DFT results

formula & symmetry & system & method & remark & result \\
\hline
HfO2 & Pca21 & interstitial H next to interstitial H, charge +1, spin 1/2, about C1 symmetry, nucleus: O with 4 Hf at 2.12 to 2.21 Å, 2.55 Å from the atom with the most spin & PBEsol on HSE06 geometries & this charge is never the stable one; the electron may be partly the host's own & ¹⁷O hyperfine coupling (Axx + Ayy + Azz)/3 -11.5 MHz; axial component of the ¹⁷O hyperfine tensor, (A∥ − A_iso)/2 -3.94 MHz; quadrupolar coupling constant χ of oxygen-17 -1.35 MHz; ∫(ρ↑ − ρ↓) dV over the atom's Voronoi cell 0.038 electrons \\
α-Al2O3 & R-3c & interstitial Fe, charge 0, spin 1, about S6 symmetry, nucleus: O with 4 Al at 1.86 to 1.98 Å, 4.65 Å from the atom with the most spin, mean of 6 alike & PBEsol on HSE06 geometries & - & ¹⁷O hyperfine coupling (Axx + Ayy + Azz)/3 -1.45 MHz; axial component of the ¹⁷O hyperfine tensor, (A∥ − A_iso)/2 -0.18 MHz; quadrupolar coupling constant χ of oxygen-17 2.21 MHz; ∫(ρ↑ − ρ↓) dV over the atom's Voronoi cell 0.002 electrons \\
β-Ga2O3 & C2/m & interstitial O, charge +1, spin 1/2, about C1 symmetry, nucleus: O with 1 O at 1.31 Å and 2 Ga at 2.05 to 2.06 Å, part of the defect, 1.31 Å from the atom with the most spin & DD-PBE0 on HSE06 geometries & - & ¹⁷O hyperfine coupling (Axx + Ayy + Azz)/3 -43.8 MHz; axial component of the ¹⁷O hyperfine tensor, (A∥ − A_iso)/2 -76.2 MHz; quadrupolar coupling constant χ of oxygen-17 -13.1 MHz; ∫(ρ↑ − ρ↓) dV over the atom's Voronoi cell 0.414 electrons \\
tetragonal ZrSiO₄ (zirconium(IV) silicate) & I4₁/amd & N_O center, charge 0, spin 1/2, about Cs symmetry, nucleus: O with 1 Si at 1.63 Å and 2 Zr at 2.13 to 2.29 Å, 2.86 Å from the atom with the most spin, mean of 2 alike & PBEsol on HSE06 geometries & - & ¹⁷O hyperfine coupling (Axx + Ayy + Azz)/3 -2.14 MHz; axial component of the ¹⁷O hyperfine tensor, (A∥ − A_iso)/2 -2.49 MHz; quadrupolar coupling constant χ of oxygen-17 -2.52 MHz; ∫(ρ↑ − ρ↓) dV over the atom's Voronoi cell 0.014 electrons \\
hexagonal lanthanum sesquioxide & P3̄m1 & N_O-v_La complex, charge +1, spin 1/2, on the O site with 4 La at a mean 2.39 Å, about C1 symmetry, nucleus: O with 1 N at 1.37 Å and 3 La at 2.55 to 2.58 Å, 1.37 Å from the atom with the most spin & DD-PBE0 on HSE06 geometries & - & ¹⁷O hyperfine coupling (Axx + Ayy + Azz)/3 -13.8 MHz; axial component of the ¹⁷O hyperfine tensor, (A∥ − A_iso)/2 -24.8 MHz; quadrupolar coupling constant χ of oxygen-17 -11.3 MHz; ∫(ρ↑ − ρ↓) dV over the atom's Voronoi cell 0.135 electrons \\
alpha-quartz GeO2 & P3121 & vacancy of O next to a vacancy of O, charge -1, spin 1/2, about C2 symmetry, nucleus: O with 2 Ge at 1.73 to 1.75 Å, 3.57 Å from the atom with the most spin, mean of 2 alike & DD-PBE0 on HSE06 geometries & - & ¹⁷O hyperfine coupling (Axx + Ayy + Azz)/3 -5.73 MHz; axial component of the ¹⁷O hyperfine tensor, (A∥ − A_iso)/2 -0.33 MHz; quadrupolar coupling constant χ of oxygen-17 -7.66 MHz; ∫(ρ↑ − ρ↓) dV over the atom's Voronoi cell 0.005 electrons \\
tetragonal rutile tin(IV) oxide & - & N_O center, charge +3, spin 1, about C1 symmetry, nucleus: O with 3 Sn at 2.06 to 2.15 Å, 2.7 Å from the atom with the most spin & r2SCAN on HSE06 geometries & this charge is never the stable one; in a test radical the isotropic part was over 25% off the all-electron value & ¹⁷O hyperfine coupling (Axx + Ayy + Azz)/3 -10.2 MHz; axial component of the ¹⁷O hyperfine tensor, (A∥ − A_iso)/2 -4.91 MHz \\
InGaZnO4 & P2/m & N on O's site next to Zn on Ga's site, Ga and Zn ordered in rows, charge +3, spin 1/2, on the O site with 1 Ga and 3 In at a mean 2.15 Å, about C1 symmetry, nucleus: O with 1 N at 1.34 Å, 1 Zn at 2.10 Å and 1 In at 2.32 Å, 1.34 Å from the atom with the most spin & hybrid DFT (HSE06) & - & ¹⁷O hyperfine coupling (Axx + Ayy + Azz)/3 -19.3 MHz; axial component of the ¹⁷O hyperfine tensor, (A∥ − A_iso)/2 -32.8 MHz; quadrupolar coupling constant χ of oxygen-17 -11.4 MHz; asymmetry parameter of the electric-field-gradient (EFG) tensor 0.27; ∫(ρ↑ − ρ↓) dV over the atom's Voronoi cell 0.178 electrons; Ns↑ − Ns↓ in the atom's PAW sphere 0.003 electrons \\
α-quartz SiO2 & P3221 & B on Si's site next to N on O's site, charge 0, spin 1, about C1 symmetry, nucleus: O with 1 B at 1.42 Å and 1 Si at 1.60 Å, 2.43 Å from the atom with the most spin & PBEsol on HSE06 geometries & the ground state is unsure; HSE06, which gave the structure, may spread the hole too far & ¹⁷O hyperfine coupling (Axx + Ayy + Azz)/3 -4.60 MHz; axial component of the ¹⁷O hyperfine tensor, (A∥ − A_iso)/2 -4.36 MHz; quadrupolar coupling constant χ of oxygen-17 -5.62 MHz; ∫(ρ↑ − ρ↓) dV over the atom's Voronoi cell 0.055 electrons \\
hafnon (hafnium(IV) silicate) & - & v_O center, charge +1, spin 1/2, about Cs symmetry, nucleus: O with 1 Si at 1.63 Å and 2 Hf at 2.14 to 2.22 Å, 3.47 Å from the atom with the most spin, mean of 2 alike & PBEsol on HSE06 geometries & this charge is never the stable one & ¹⁷O hyperfine coupling (Axx + Ayy + Azz)/3 -5.21 MHz; axial component of the ¹⁷O hyperfine tensor, (A∥ − A_iso)/2 -2.60 MHz; quadrupolar coupling constant χ of oxygen-17 -2.25 MHz; ∫(ρ↑ − ρ↓) dV over the atom's Voronoi cell 0.028 electrons \\
B4 zinc monoxide & - & Se_O center, charge +1, spin 1/2, about C1 symmetry, nucleus: O with 4 Zn at 1.95 to 1.99 Å, 3.27 Å from the atom with the most spin & DD-PBE0 on HSE06 geometries & - & ¹⁷O hyperfine coupling (Axx + Ayy + Azz)/3 -12.6 MHz; axial component of the ¹⁷O hyperfine tensor, (A∥ − A_iso)/2 -11.1 MHz; quadrupolar coupling constant χ of oxygen-17 0.74 MHz; ∫(ρ↑ − ρ↓) dV over the atom's Voronoi cell 0.066 electrons \\
HfZrO4 & Pc & Al on Hf's site next to a vacancy of O, polar orthorhombic phase, Hf and Zr in alternate (001) planes, charge +2, spin 1/2, on the O site with 2 Hf and 2 Zr at a mean 2.19 Å, about C1 symmetry, nucleus: O with 1 Al at 1.94 Å, 1 Zr at 2.36 Å and 1 Hf at 2.50 Å, with the most spin & DD-PBE0 on HSE06 geometries & - & ¹⁷O hyperfine coupling (Axx + Ayy + Azz)/3 -42.5 MHz; axial component of the ¹⁷O hyperfine tensor, (A∥ − A_iso)/2 -113 MHz; quadrupolar coupling constant χ of oxygen-17 -12.1 MHz; ∫(ρ↑ − ρ↓) dV over the atom's Voronoi cell 0.738 electrons \\